## Li₄NH (lithium nitride hydride) [I4₁/a, No. 88], (001) slab, 9.8 Å film
DFT-r2SCAN results
remark: doubtful
minimum nearest-neighbour distance: 1.846 angstrom

## BiSbSTe₂ [C2/m, No. 12]
DFT-PBE results
minimum nearest-neighbour distance: 2.718 angstrom

## SnCuAg₂ [P2₁/m, No. 11]
DFT-PBE results
minimum nearest-neighbour distance: 2.746 angstrom

## SnIn₂ [C2/m, No. 12]
DFT-PBEsol results
minimum nearest-neighbour distance: 3.279 angstrom

## AlGa₂B₂P₅ [R3m, No. 160], (112̄0) slab, 5.4 Å film
DFT-PBE results
remark: doubtful: the cells may differ in a second way, such as a distortion that only some of them made, so their differences needn't come from the stated change
minimum nearest-neighbour distance: 1.890 angstrom

## ordered W₀.₅Mo₀.₅ [P2₁/m, No. 11]
DFT-PBEsol results
minimum nearest-neighbour distance: 2.717 angstrom

## ordered W₀.₅Mo₀.₅Si₂ [C2/m, No. 12]
DFT (LDA) results
minimum nearest-neighbour distance: 2.573 angstrom

## In₂Si₂O₇ (indium disilicate) [C2/m, No. 12]
DFT-PBEsol results
minimum nearest-neighbour distance: 1.619 angstrom